Crystal & Case & Method & Remark & Result \\
\hline
alpha-Al$_2$O$_3$ & C atom occupying an Al lattice site adjacent to a C atom occupying an Al lattice site, charge +3, spin 1/2, about C1 symmetry, nucleus: O with 4 Al at 1.87 to 2.05 Å, 2.47 Å from the atom with the most spin & PBEsol on HSE06 geometries & - & isotropic hyperfine parameter a for ¹⁷O -10.5 MHz; uniaxial hyperfine constant b of the oxygen-17 nucleus (A∥ = a + 2b) -25.3 MHz; ¹⁷O nuclear quadrupole coupling e²Qq/h 0.97 MHz; local spin population from Voronoi analysis 0.157 electrons \\
m-HfO$_2$ & Ir atom occupying a Hf lattice site, charge -2, spin 1/2, about C1 symmetry, nucleus: O with 3 Hf at 2.04 to 2.13 Å, 3.03 Å from the atom with the most spin & DD-PBE0 on HSE06 geometries & this charge is never the stable one & isotropic hyperfine parameter a for ¹⁷O -5.13 MHz; uniaxial hyperfine constant b of the oxygen-17 nucleus (A∥ = a + 2b) -1.31 MHz; local spin population from Voronoi analysis 0.009 electrons \\